Computed values

Task: estimate the MACE-MPA-0 (machine-learned potential) result for YScSe2O6F2 [Pm] (+0.8% biaxial strain in the (010) plane).
Answer: energy relative to the unstrained cell 0.938 meV/atom and mean in-plane stress, positive in tension 1.132 GPa

Task: estimate the MACE-MPA-0 (machine-learned potential) result for tetragonal Sc$_5$Rh$_4$Cu intermetallic [P4/mmm, No. 123] ([100], [001] shear strain component = +4.5%).
Answer: energy relative to the unstrained cell 5.325 meV/atom and shear stress 2.247 GPa

Q: What does PET-OMat-S (machine-learned potential) give for delafossite copper gallium oxide (uniaxially strained by +1.5% along [11$\bar{2}$0])?
A: The energy relative to the unstrained cell is 1.318 meV/atom and the uniaxial stress, positive in tension is 2.473 GPa.

Q: What does r²SCAN give for monoclinic Ga$_2$Al$_4$N$_3$P$_3$ [Cm, No. 8] (biaxial ε$_∥$ = -2%, (100) plane)?
A: The energy relative to the unstrained cell is 10.03 meV/atom and the mean in-plane stress, positive in tension is -5.361 GPa.